Calculated properties

formula  system  theory  shortest N–H bond [Å]  distance from N to its farthest bonded H neighbor [Å]  N-Si bond distance [Å]  N(surface)-W(adsorbate) bond distance [Å]  shortest donated H···N hydrogen-bond length [Å]
NH2/NH-terminated β-Si3N4(0001) with 6.0 NH2 nm⁻² and 6.0 NH nm⁻²  surface N atom (bonded to 2 H and Si, and to W of the adsorbate; donating 2 H bonds to N; 0.1 Å below the adsorbate-free surface's top heavy atom) beside intact adsorbed WF6, surface coverage 0.67 nm⁻²  r2SCAN+rVV10  1.02  1.03  1.80  2.21  1.86